Calculated properties

bare TiN(100) surface, reaction [C4H10O3Si]H* + RuO4 → [C4H10O3Si]ORuO2(OH)* at a full inhibitor layer of butyltrihydroxysilane (bound by Si(nBu)(OH)3 → SiC4H11O3* + ½ H2; 5.6 per nm²), 1.78 nm² cell, gas at 10 Pa by transition-state theory on optB88-vdW//r2SCAN+rVV10 (remark: not checked against measurements; with estimated vibrations) -> log10(r_net / s⁻¹) per site at 150 °C, competing reactions neglected -7.6, log10(r_net / s⁻¹) per site at 250 °C, competing reactions neglected -6.3, log10(r_net / s⁻¹) per site at 350 °C, competing reactions neglected -5.3
clean (110) surface of molybdenum, reaction C3H9Si* → CH3* + C2H6Si* at a full inhibitor layer of chlorotrimethylsilane (bound by SiMe3Cl → SiC3H9* + Cl*; 2.0 per nm²), 1.54 nm² cell by optB88-vdW//r2SCAN+rVV10 (remark: r2SCAN+rVV10 missed its lab check on layers' densities and losses) -> activation barrier 0.43 eV
amorphous Al2O3 with 7.2 OH per nm², reaction [C8H11O2Si]* + Mo(CO)6 → [C8H11O2Si]Mo(CO)5* + CO at a full inhibitor layer of trimethoxy(phenyl)silane (bound by SiPh(OMe)3 + H* → SiC8H11O2* + CH4O; 1.8 per nm²), less one molecule per cell,, 1.11 nm² cell, gas at 10 Pa by transition-state theory on r2SCAN+rVV10 (remark: not checked against measurements; one patch of a glass that a learned potential made; the slab has a lower form; with estimated vibrations) -> log10(r_net / s⁻¹) per site at 150 °C, competing reactions neglected -8.7, log10(r_net / s⁻¹) per site at 250 °C, competing reactions neglected -7.1, log10(r_net / s⁻¹) per site at 350 °C, competing reactions neglected -6.1
bare amorphous HfO2 surface, MoO2Cl2 adsorbed on a full inhibitor layer of aniline (bound by aniline → C6H6N* + H*; 1.7 per nm²), 1.19 nm² cell by transition-state theory on optB88-vdW//r2SCAN+rVV10 (remark: not checked against measurements; one patch of a glass that a learned potential made; with estimated vibrations) -> Arrhenius E_a for molecular desorption at 400 °C 1.37 eV, log10[k_des,mol (s⁻¹)] at 250 °C 3.8, log10[k_des,mol (s⁻¹)] at 400 °C 6.8, log10[k_des,mol (s⁻¹)] at 550 °C 8.6
bare W(110), reaction [C5H14NSi]* + ZrCp(NMe2)3 → NMe2* + [C5H14NSi]Zr(C5H5)(NMe2)2* (ZrCp(NMe2)3 = (cyclopentadienyl)tris(dimethylamido)zirconium) at a full inhibitor layer of (dimethylamino)trimethylsilane (bound by SiMe3(NMe2) → SiC5H14N* + ½ H2; 2.0 per nm²), 1.48 nm² cell, gas at 10 Pa by transition-state theory on r2SCAN+rVV10 (remark: not checked against measurements; from a constrained structure, not a true saddle; with estimated vibrations) -> log10 of the prefactor of the reaction from the adsorbed state in s⁻¹ at 250 °C 8.0, log10[k(250 °C)/s⁻¹] for the adsorbed precursor state reacting -20.6
clean (111) surface of copper, reaction Ru(PhEt)(Et-chd) → Ru(PhEt)* + Et-chd* (Ru(PhEt)(Et-chd) = (1-ethyl-1,4-cyclohexadiene)(ethylbenzene)ruthenium) at a full inhibitor layer of 3-hexyne (bound by hexyne → C6H9* + ½ H2; 2.7 per nm²), 1.48 nm² cell, gas at 10 Pa by transition-state theory on r2SCAN+rVV10 (remark: not checked against measurements; a surface atom is drawn up, over an unknown barrier; from a constrained structure, not a true saddle; the final products' energy is unknown; with estimated vibrations) -> log10(r_net / s⁻¹) per site at 150 °C, competing reactions neglected -38.9, log10(r_net / s⁻¹) per site at 250 °C, competing reactions neglected -31.3, log10(r_net / s⁻¹) per site at 350 °C, competing reactions neglected -26.2
Ru(0001) surface covered by disordered RuO2 with 3.8 OH/nm² (Ru native-oxide model), reaction O-H* + HfCp(OMe)3 → O-Hf(OMe)3* + CpH (HfCp(OMe)3 = (cyclopentadienyl)trimethoxohafnium), 1.57 nm² cell, gas at 10 Pa by transition-state theory on r2SCAN+rVV10 (remark: this method missed its lab check on sticking probabilities; includes a change of the surface's moments; includes a rearrangement of the surface; one patch of a glass that a learned potential made; other bonds change too; with estimated vibrations) -> log10(r_net / s⁻¹) per site at 150 °C, competing reactions neglected -6.4, log10(r_net / s⁻¹) per site at 250 °C, competing reactions neglected -1.8, log10(r_net / s⁻¹) per site at 350 °C, competing reactions neglected 0.7, log10(r_net / s⁻¹) per site at 450 °C, competing reactions neglected 0.9
Si0.5Ge0.5(100) with OH on each dimer's Si and H on its Ge, on alternate sides of the row, reaction O-[C3H9Si]* + MoCl5 → O-MoCl4* + [C3H9Si]Cl at a full inhibitor layer of (dimethylamino)trimethylsilane (bound by SiMe3(NMe2) + H* → SiC3H9* + C2H7N; 3.3 per nm²), 1.22 nm² cell, gas at 10 Pa by transition-state theory on optB88-vdW//r2SCAN+rVV10 (remark: not checked against measurements; a higher saddle may lie on the way; an electron may have moved between the precursor and the surface; from a constrained structure, not a true saddle; one random arrangement of the alloy; with estimated vibrations) -> log10(r_net / s⁻¹) per site at 250 °C, competing reactions neglected -29.7, log10(r_net / s⁻¹) per site at 400 °C, competing reactions neglected -23.1, log10(r_net / s⁻¹) per site at 550 °C, competing reactions neglected -18.8